When SrCa3SiGe [Pm, no. 6] is calculated with DFT-LDA (remark: doubtful: it includes the strain energy of another functional's geometry), the energy of formation is -0.58 eV/atom.